First-principles data

SevenNet-0 (machine-learned potential) run on sodium barium platinum oxide NaBa2PtO6 in P4/mmm, #123 finished: lowest optical phonon at the zone centre (negative if imaginary) = -48.90 cm⁻¹